With harmonic transition-state theory on optB88-vdW//rev-vdW-DF2, we obtain for I elimination from SiI2N(C(CH3)(NCH(CH3)2))(CH(CH3)2)* on Ni/Si-terminated NiSi(010), lattice axes ordered b < a < c, yielding SiIN(C(CH3)(NCH(CH3)2))(CH(CH3)2)* + I* (remark: the same calculation in rev-vdW-DF2 missed its lab check on barriers) a log10 k_fwd (s⁻¹) at 200 °C of 12.1, a log10 k_fwd (s⁻¹) at 300 °C of 12.3, a log10 k_fwd (s⁻¹) at 400 °C of 12.4 and a log10 of the site-normalized backward rate constant in s⁻¹ at unit coverages, 300 °C of 5.9.
With harmonic transition-state theory on RPBE//rev-vdW-DF2, we obtain for the reaction Co(CO)4* → Co(CO)3* + CO* on Al/Co-terminated CoAl(110) precovered with 3.3 C2H5 per nm² (0.91 nm² cell) (remark: it may split as it lands; the barrier may be too high, as the path starts above the reactants' lowest state; may be too fast, as any rise to the separated fragments isn't counted) a log10 k_fwd (s⁻¹) at 200 °C of 2.9, a log10 k_fwd (s⁻¹) at 300 °C of 4.5 and a log10 k_fwd (s⁻¹) at 400 °C of 5.7.
Calculations on the reaction Ru(dmbd)(CO)3* + O* → Ru(CH3C(CH)C(CH2)CH3)(CO)3* + OH* on Ru(10-15) precovered with 5.9 O per nm² (1.69 nm² cell, dmbd: 2,3-dimethylbutadiene) with harmonic transition-state theory on rev-vdW-DF2 (remark: this method missed its lab check on clean surfaces' barriers; the layer rearranges into a higher form than its reference, and a lower one may exist; the search may have missed a lower arrangement of the layer; only an estimate, as no saddle converged; may be too fast, as any rise to the separated fragments isn't counted) yield a lg(k_f/s⁻¹) at 200 °C, site-normalised, unit coverages of -4.6, a lg(k_f/s⁻¹) at 300 °C, site-normalised, unit coverages of -1.4 and a lg(k_f/s⁻¹) at 400 °C, site-normalised, unit coverages of 0.8.
Calculations on the surface reaction cyclo[C(CHCH2)CHCHCHCH]* → cyclo[C(CHCH)CHCHCHCH]* + H* over the Al-terminated (10-11) plane of Ni2Al3 with harmonic transition-state theory on rev-vdW-DF2 (remark: this method missed its lab check on barriers) yield a log10 k_fwd (s⁻¹) at 200 °C of -4.0, a log10 k_fwd (s⁻¹) at 300 °C of -1.0, a log10 k_fwd (s⁻¹) at 400 °C of 1.2 and a log10 of the site-normalized backward rate constant in s⁻¹ at unit coverages, 300 °C of 0.7.
With harmonic transition-state theory on RPBE//rev-vdW-DF2, we obtain for the reaction Ni(dmap)* → Ni* + dmap* on Ni(111) (dmap: 1-dimethylamino-2-propoxide) (remark: no saddle, as the path falls straight to the products) a log10 k_fwd (s⁻¹) at 200 °C of -0.6, a log10 k_fwd (s⁻¹) at 300 °C of 1.5, a log10 k_fwd (s⁻¹) at 400 °C of 3.0 and a log10 of the site-normalized backward rate constant in s⁻¹ at unit coverages, 300 °C of 8.9.
Calculations on the reaction CH3N(CH)CH3* → CH3N(CH)CH2* + H* on Al/Ru-terminated RuAl(110) with harmonic transition-state theory on RPBE//rev-vdW-DF2 yield a log10 k_fwd (s⁻¹) at 200 °C of 8.9, a log10 k_fwd (s⁻¹) at 300 °C of 9.8, a log10 k_fwd (s⁻¹) at 400 °C of 10.4 and a log10 of the site-normalized backward rate constant in s⁻¹ at unit coverages, 300 °C of 6.4.
Calculations on loss of the CH3NC(CH3)NCH2 ligand from Cu(CH3NC(CH3)NCH2)* to the Cu(111) surface, leaving Cu* with harmonic transition-state theory on optB88-vdW//rev-vdW-DF2 (remark: the same calculation in rev-vdW-DF2 missed its lab check on barriers) yield a log10 k_fwd (s⁻¹) at 200 °C of 9.4, a log10 k_fwd (s⁻¹) at 300 °C of 9.9, a log10 k_fwd (s⁻¹) at 400 °C of 10.2 and a log10 of the site-normalized backward rate constant in s⁻¹ at unit coverages, 300 °C of 10.4.
With harmonic transition-state theory on r2SCAN+rVV10//rev-vdW-DF2, we obtain for the reaction Ta((CH3)3CN)(N(CH3)2)3* → Ta(N(CH3)2)3* + (CH3)3CN* on N-terminated ε-TaN(10-11) (remark: the same calculation in rev-vdW-DF2 missed its lab check on barriers; a much lower path may exist) a log10 k_fwd (s⁻¹) at 200 °C of 0.0, a log10 k_fwd (s⁻¹) at 300 °C of 2.3, a log10 k_fwd (s⁻¹) at 400 °C of 3.9, a log10 of the site-normalized backward rate constant in s⁻¹ at unit coverages, 300 °C of -12.5 and a log10 of the reactive sticking coefficient at 300 °C of 0.0.
Calculations on the reaction Ni(CH3CH(CH2)CH3)(tmeda)Cl* + H* → Ni(tmeda)Cl* + CH3CH(CH3)CH3* on Al-terminated NiAl(100) (tmeda: tetramethylethylenediamine) with harmonic transition-state theory on rev-vdW-DF2 (remark: this method missed its lab check on barriers; a lower path, on which other bonds change too, may exist; the barrier may be far too high, as the path may not begin at the reactant's lowest pose; only an estimate, as no saddle converged) yield a lg(k_f/s⁻¹) at 200 °C, site-normalised, unit coverages of -3.7, a lg(k_f/s⁻¹) at 300 °C, site-normalised, unit coverages of -0.7, a lg(k_f/s⁻¹) at 400 °C, site-normalised, unit coverages of 1.4 and a log10 of the site-normalized backward rate constant in s⁻¹ at unit coverages, 300 °C of -24.0.
Calculations on the dissociation of MoI3* into MoI2* and I* on Si-terminated hexagonal MoSi2(10-11) with harmonic transition-state theory on optB88-vdW//rev-vdW-DF2 (remark: the same calculation in rev-vdW-DF2 missed its lab check on barriers; the surface itself rearranges; no saddle, as the path falls straight to the products) yield a log10 k_fwd (s⁻¹) at 200 °C of 12.5, a log10 k_fwd (s⁻¹) at 300 °C of 12.5, a log10 k_fwd (s⁻¹) at 400 °C of 12.5 and a log10 of the site-normalized backward rate constant in s⁻¹ at unit coverages, 300 °C of 9.2.
With harmonic transition-state theory on RPBE//rev-vdW-DF2, we obtain for dissociation of adsorbed SiIOC(CH3)(CHC(CH3)(O)) into adsorbed acetylacetonate (acac) and adsorbed SiI on the Co/Si-terminated (110) surface of CoSi2 (acac: acetylacetonate) (remark: the saddle has no imaginary mode on a rigid slab; the surface itself rearranges; the barrier may be too low, as DFT didn't follow the whole path) a log10 k_fwd (s⁻¹) at 200 °C of 9.1, a log10 k_fwd (s⁻¹) at 300 °C of 9.7, a log10 k_fwd (s⁻¹) at 400 °C of 10.1 and a log10 of the site-normalized backward rate constant in s⁻¹ at unit coverages, 300 °C of 4.6.
With harmonic transition-state theory on optB88-vdW//rev-vdW-DF2, we obtain for the reaction IrCp(CO)2* + O* → Ir(CO)2* + cyclo[CH(O)CHCHCHCH]* on Ir(211) precovered with 7.7 O per nm² (A = 1.82 nm²) (remark: the same calculation in rev-vdW-DF2 missed its lab check on clean surfaces' barriers; an adsorbed state may be short-lived; a lower path, on which other bonds change too, may exist; only an estimate, as no saddle converged; may be too fast, as any rise to the separated fragments isn't counted) a lg(k_f/s⁻¹) at 200 °C, site-normalised, unit coverages of -12.5, a lg(k_f/s⁻¹) at 300 °C, site-normalised, unit coverages of -8.0 and a lg(k_f/s⁻¹) at 400 °C, site-normalised, unit coverages of -4.8.
With harmonic transition-state theory on rev-vdW-DF2, we obtain for the reaction SiF4* → SiF3* + F* on Si-terminated Mo3Si(110) precovered with 14.8 Si per nm² (1.35 nm² cell) (remark: this method missed its lab check on clean surfaces' barriers; the layer has a lower arrangement that the search missed) a log10 k_fwd (s⁻¹) at 200 °C of 0.4, a log10 k_fwd (s⁻¹) at 300 °C of 2.3, a log10 k_fwd (s⁻¹) at 400 °C of 3.7 and a log10 of the reactive sticking coefficient at 300 °C of -10.6.
Calculations on H loss from SiH2OCH3* to give SiHOCH3* and H* on the Si-terminated (210) facet of HfSi (axis convention b < c < a) with harmonic transition-state theory on optB88-vdW//rev-vdW-DF2 (remark: the same calculation in rev-vdW-DF2 missed its lab check on barriers) yield a log10 k_fwd (s⁻¹) at 200 °C of 10.8, a log10 k_fwd (s⁻¹) at 300 °C of 11.2, a log10 k_fwd (s⁻¹) at 400 °C of 11.6 and a log10 of the site-normalized backward rate constant in s⁻¹ at unit coverages, 300 °C of 11.4.
Calculations on the reaction Cu(hfac)(cod)* → Cu(cyclo[CCH2CH2CHCHCH2CH2CH])(hfac)* + H* on Al/Cu-terminated θ-CuAl2(101) (cod: 1,5-cyclooctadiene, hfac: hexafluoroacetylacetonate) with harmonic transition-state theory on RPBE//rev-vdW-DF2 (remark: the surface itself rearranges; it probably has a faster way to split) yield a log10 k_fwd (s⁻¹) at 200 °C of -1.5, a log10 k_fwd (s⁻¹) at 300 °C of 1.1, a log10 k_fwd (s⁻¹) at 400 °C of 2.9, a log10 of the site-normalized backward rate constant in s⁻¹ at unit coverages, 300 °C of 5.3 and a log10 of the reactive sticking coefficient at 300 °C of -16.0.
Calculations on the reaction MoO2(acac)2* → MoO2(CH3C(O)CC(CH3)O)(acac)* + H* on Mo(110) precovered with 9.1 O per nm² (1.75 nm² cell, acac: acetylacetonate) with harmonic transition-state theory on optB88-vdW//rev-vdW-DF2 (remark: the same calculation in rev-vdW-DF2 missed its lab check on clean surfaces' barriers; the barrier may be too high, as the path starts above the reactants' lowest state; may be too fast, as any rise to the separated fragments isn't counted) yield a log10 k_fwd (s⁻¹) at 200 °C of 0.8, a log10 k_fwd (s⁻¹) at 300 °C of 3.0, a log10 k_fwd (s⁻¹) at 400 °C of 4.6 and a decadic logarithm of the reactive sticking coefficient at 300 °C in the absence of blocking by the layer of 0.0.
With harmonic transition-state theory on optB88-vdW//rev-vdW-DF2, we obtain for the reaction CH4* → CH3* + H* on Si-terminated C54-TiSi2(111) precovered with 10.3 CH3 per nm² (A = 1.36 nm²) (remark: the same calculation in rev-vdW-DF2 missed its lab check on clean surfaces' barriers; the surface itself rearranges; the layer rearranges into a lower form than its reference; the layer has a lower arrangement that the search missed; the barrier may be too high, as the path starts above the reactants' lowest state; counts from the reactant's rearranged layer; the top may be too high, as its layer is in a higher form than the reactant's; may include a further rebuilding of the surface) a log10 k_fwd (s⁻¹) at 200 °C of -22.3, a log10 k_fwd (s⁻¹) at 300 °C of -16.8 and a log10 k_fwd (s⁻¹) at 400 °C of -12.9.
Calculations on cleavage of SiH2Cl2* into SiH2Cl* + Cl* on a tetragonal WSi2(112) slab terminated by Si and pre-covered by 4.8 CH3 per nm² (A = 1.24 nm²) with harmonic transition-state theory on optB88-vdW//rev-vdW-DF2 (remark: the same calculation in rev-vdW-DF2 missed its lab check on clean surfaces' barriers; the barrier may be too high, as the path starts above the reactants' lowest state; the layer rearranges into a higher form than its reference, and a lower one may exist) yield a log10 k_fwd (s⁻¹) at 200 °C of -3.8, a log10 k_fwd (s⁻¹) at 300 °C of -1.1, a log10 k_fwd (s⁻¹) at 400 °C of 0.9 and a decadic logarithm of the reactive sticking coefficient at 300 °C in the absence of blocking by the layer of -14.1.
Calculations on the reaction Sc(Me-amd)3* → Sc(Me-amd)2* + Me-amd* on Sc/Si-terminated ScSi(010) (axes c < a < b) (Me-amd: N,N'-dimethylacetamidinate) with harmonic transition-state theory on optB88-vdW//rev-vdW-DF2 (remark: the same calculation in rev-vdW-DF2 missed its lab check on barriers; DFT didn't follow the whole path) yield a log10 k_fwd (s⁻¹) at 200 °C of 3.7, a log10 k_fwd (s⁻¹) at 300 °C of 5.1, a log10 k_fwd (s⁻¹) at 400 °C of 6.1, a log10 of the site-normalized backward rate constant in s⁻¹ at unit coverages, 300 °C of -2.7 and a log10 of the reactive sticking coefficient at 300 °C of 0.0.
With harmonic transition-state theory on optB88-vdW//rev-vdW-DF2, we obtain for the reaction Sc(acac)3* → Sc(acac)2* + acac* on Al/Sc-terminated Al3Sc(111) precovered with 10.3 Sc per nm² (2.03 nm² cell, acac: acetylacetonate) (remark: the same calculation in rev-vdW-DF2 missed its lab check on clean surfaces' barriers; the surface itself rearranges; it may split as it lands; the saddle has no imaginary mode on a rigid slab; may be too fast, as any rise to the separated fragments isn't counted) a log10 k_fwd (s⁻¹) at 200 °C of 9.3, a log10 k_fwd (s⁻¹) at 300 °C of 10.0 and a log10 k_fwd (s⁻¹) at 400 °C of 10.5.
Calculations on CHNH2_ads → CHNH_ads + H_ads on silicon-terminated Mo5Si3(110) with harmonic transition-state theory on rev-vdW-DF2 (remark: this method missed its lab check on barriers) yield a log10 k_fwd (s⁻¹) at 200 °C of 2.5, a log10 k_fwd (s⁻¹) at 300 °C of 4.4, a log10 k_fwd (s⁻¹) at 400 °C of 5.8 and a log10 of the site-normalized backward rate constant in s⁻¹ at unit coverages, 300 °C of -0.6.
Calculations on the reaction CuI* + H* → Cu* + HI* on Al/Cu-terminated η2-CuAl(001) (axes b < c < a) with harmonic transition-state theory on RPBE//rev-vdW-DF2 (remark: no saddle, and the path may rise further) yield a lg(k_f/s⁻¹) at 200 °C, site-normalised, unit coverages of -7.7, a lg(k_f/s⁻¹) at 300 °C, site-normalised, unit coverages of -4.1, a lg(k_f/s⁻¹) at 400 °C, site-normalised, unit coverages of -1.6 and a log10 of the site-normalized backward rate constant in s⁻¹ at unit coverages, 300 °C of 12.8.
Calculations on Si3H8* + F* → SiH3SiH2SiH2* + HF* on the Si-terminated (021) surface of ZrSi2, indexed with axes c < a < b with harmonic transition-state theory on rev-vdW-DF2 (remark: this method missed its lab check on barriers; an adsorbed state has a lower form, perhaps behind a barrier; a pose with a barely broken bond is lower; the path may rise further; a lower path, on which other bonds change too, may exist; only an estimate, as no saddle converged) yield a lg(k_f/s⁻¹) at 200 °C, site-normalised, unit coverages of 3.2, a lg(k_f/s⁻¹) at 300 °C, site-normalised, unit coverages of 4.9 and a lg(k_f/s⁻¹) at 400 °C, site-normalised, unit coverages of 6.2.
Calculations on decomposition of SiHCl3* to SiCl3* + H* on Co/Si-terminated CoSi(100) preloaded with 1.9 (EtCp)/nm² (A = 1.56 nm²) with harmonic transition-state theory on r2SCAN+rVV10//rev-vdW-DF2 (remark: the same calculation in rev-vdW-DF2 missed its lab check on clean surfaces' barriers; it may split as it lands; the slab's lower magnetic state isn't used; may be too fast, as any rise to the separated fragments isn't counted) yield a log10 k_fwd (s⁻¹) at 200 °C of 7.9, a log10 k_fwd (s⁻¹) at 300 °C of 8.7 and a log10 k_fwd (s⁻¹) at 400 °C of 9.3.
With harmonic transition-state theory on r2SCAN+rVV10//rev-vdW-DF2, we obtain for Mo(NH3)P(PF3)4* → Mo(NH3)P(PF3)3* + PF3* on the Mo/N-terminated β-Mo2N(001) surface (remark: the same calculation in rev-vdW-DF2 missed its lab check on barriers) a log10 k_fwd (s⁻¹) at 200 °C of 3.8, a log10 k_fwd (s⁻¹) at 300 °C of 5.6, a log10 k_fwd (s⁻¹) at 400 °C of 6.8 and a log10 of the site-normalized backward rate constant in s⁻¹ at unit coverages, 300 °C of -3.5.
Calculations on the reaction Hf(CH3O)(MeCp)2(CH3)(NH3)* → Hf(CH3O)(MeCp)2(CH3)* + NH3* on Hf/N-terminated HfN(100) with harmonic transition-state theory on r2SCAN+rVV10//rev-vdW-DF2 (remark: the same calculation in rev-vdW-DF2 missed its lab check on barriers; the barrier may be far too high, as the path may not begin at the reactant's lowest pose; only an estimate, as no saddle converged) yield a log10 k_fwd (s⁻¹) at 200 °C of -1.4, a log10 k_fwd (s⁻¹) at 300 °C of 1.3, a log10 k_fwd (s⁻¹) at 400 °C of 3.2 and a log10 of the site-normalized backward rate constant in s⁻¹ at unit coverages, 300 °C of 0.9.
With harmonic transition-state theory on r2SCAN+rVV10//rev-vdW-DF2, we obtain for the reaction N(CH3)2* → CH3N* + CH3* on Al-terminated D023-ZrAl3(110) (remark: the same calculation in rev-vdW-DF2 missed its lab check on barriers) a log10 k_fwd (s⁻¹) at 200 °C of -9.1, a log10 k_fwd (s⁻¹) at 300 °C of -5.0, a log10 k_fwd (s⁻¹) at 400 °C of -2.1 and a log10 of the site-normalized backward rate constant in s⁻¹ at unit coverages, 300 °C of -7.9.
Calculations on the decomposition of chemisorbed or physisorbed Ti(CH3)Cl3 to surface-bound Ti(CH2)Cl3 and H on Si/Ti-terminated Ti5Si3(0001) with harmonic transition-state theory on r2SCAN+rVV10//rev-vdW-DF2 (remark: the same calculation in rev-vdW-DF2 missed its lab check on barriers; run without spin, with rev-vdW-DF2's change with spin added; the program warned about an electronic state; it probably has a faster way to split) yield a log10 k_fwd (s⁻¹) at 200 °C of 9.0, a log10 k_fwd (s⁻¹) at 300 °C of 9.5, a log10 k_fwd (s⁻¹) at 400 °C of 9.9, a log10 of the site-normalized backward rate constant in s⁻¹ at unit coverages, 300 °C of -2.5 and a log10 of the reactive sticking coefficient at 300 °C of 0.0.
Calculations on the reaction Rh(hfac)(CO)2* + O* → Rh(hfac)(CO)* + CO2* on Rh(111) precovered with 7.6 O per nm² (1.57 nm² cell, hfac: hexafluoroacetylacetonate) with harmonic transition-state theory on RPBE//rev-vdW-DF2 (remark: the layer rearranges into a higher form than its reference, and a lower one may exist; the layer has a lower arrangement that the search missed; the search may have missed a lower arrangement of the layer; the barrier may be too low, as DFT didn't follow the whole path; DFT didn't follow the whole path; may be too fast, as any rise to the separated fragments isn't counted) yield a lg(k_f/s⁻¹) at 200 °C, site-normalised, unit coverages of -2.0, a lg(k_f/s⁻¹) at 300 °C, site-normalised, unit coverages of 0.6 and a lg(k_f/s⁻¹) at 400 °C, site-normalised, unit coverages of 2.5.
Calculations on AlH2(C5H5)(ads) → AlH(C5H5)(ads) + H(ads) on RhAl(110) with mixed Al/Rh termination with harmonic transition-state theory on rev-vdW-DF2 (remark: this method missed its lab check on barriers; an adsorbate's ring lies on the surface, and has nearly left its metal) yield a log10 k_fwd (s⁻¹) at 200 °C of 12.8, a log10 k_fwd (s⁻¹) at 300 °C of 12.8, a log10 k_fwd (s⁻¹) at 400 °C of 12.9 and a log10 of the site-normalized backward rate constant in s⁻¹ at unit coverages, 300 °C of 12.5.